Formula & Symmetry & System & Functional & Result \\
\hline
MoTaNbC3 & P-3m1, trigonal & - & DFT-LDA & density of states N(E) averaged over approximately EF ± 0.4 eV 0.407 states/eV per atom \\
GaAl3N4 & Amm2, orthorhombic & ε_[100] = +1%, uniaxial & r2SCAN meta-GGA & lattice parameter a 3.144 Å; b-axis lattice constant 6.235 Å; unit-cell parameter c 8.744 Å; calculated density 4.005 g/cm^3; average nearest-neighbor distance 1.896 Å; shortest bond length from Ga to its first coordination sphere 1.942 Å \\